Co1 Ni1 Ru1 (space group #156); PET-OMat-S (machine-learned potential); min. optical phonon freq. at Γ (imag. as negative): 115.6 cm⁻¹
Si2GeO6 (space group C2), +1.5% uniaxial strain along [100], other dimensions held; GLLB-SC; electron effective mass: 0.60 m_e